Calculated properties

According to r2SCAN+U+rVV10, Ga2MnCl8 [Pc] has a site-resolved magnetic moment (Mn) of 4.49 μB.
According to r2SCAN+U, URb2I2Br4 [C2/m] has a site-resolved magnetic moment (U) of 1.97 μB.
At the r2SCAN+rVV10 level, C6H6CuN8O4 [P2_1/c] shows a site-resolved magnetic moment (Cu) of 0.66 μB.
At the r2SCAN+U+rVV10 level, C10H14MnO12 [C2/c] shows a site-resolved magnetic moment (Mn) of 4.27 μB.
According to r2SCAN+U, Tl2MgVF6 [Fm-3m] has a site-resolved magnetic moment (V) of 2.30 μB.
At the r2SCAN+rVV10 level, FrCuCmS3 [Cmcm] shows a site-resolved magnetic moment (Cu) of -0.29 μB and a Cm local moment mCm of 6.54 μB.
According to r2SCAN+U, V4Mn3GdO12 [R-3] has a site-resolved magnetic moment (Gd) of 6.97 μB and a site-resolved magnetic moment (Mn) of 3.65 μB.
At the r2SCAN+U level, Ni2SrF8 [C2] shows a site-resolved magnetic moment (Ni) of 0.97 μB.
According to DFT (r2SCAN), Sn4Pd15Mn [P4/mmm] has a site-resolved magnetic moment (Mn) of 4.21 μB.
At the r2SCAN+U level, VInF6 [R-3] shows a site-resolved magnetic moment (V) of 1.55 μB.
According to DFT (r2SCAN), Al2Ni9Fe [P4/mmm] has a site-resolved magnetic moment (Fe) of 3.20 μB and a site-resolved magnetic moment (Al) of -0.04 μB.
At the DFT (r2SCAN) level, Zn9Ni4Ti11 [Cmmm] shows a site-resolved magnetic moment (Ni) of 0.06 μB.
According to r2SCAN+U, PuZnAcO6 [P312] has a site-resolved magnetic moment (Pu) of 1.27 μB and a site-resolved magnetic moment (O) of -0.08 μB.
According to DFT (r2SCAN), YbNaGeO4 [Pnma] has a site-resolved magnetic moment (Yb) of 0.95 μB.
According to DFT (r2SCAN), Rh4FeGe2 [R-3m] has a site-resolved magnetic moment (Fe) of 3.33 μB.
According to DFT (r2SCAN), Ag3Ca4F12 [Im-3] has a site-resolved magnetic moment (Ag) of 0.22 μB.